pristine Co(0001), ordered monolayer of the alkyne C8H6 (R-C≡CH → RCC* + ½ H2, R = phenyl), packing density 4.76 molecules/nm², 2 per supercell by rev-vdW-DF2 (remark: not checked against measurements; uncertain by about 0.2 μB) → change in the ferromagnetic slab's spin magnetic moment on monolayer formation -1.9 μB per molecule
pristine Ni(111), ordered monolayer of the thiol C11H25NS (R-SH → RS* + ½ H2, R = 11-aminoundecyl), packing density 3.85 molecules/nm², 1 per supercell by optB88-vdW on rev-vdW-DF2 geometries (remark: not checked against measurements; uncertain by about 0.2 μB) → change in the ferromagnetic slab's spin magnetic moment on monolayer formation -0.3 μB per molecule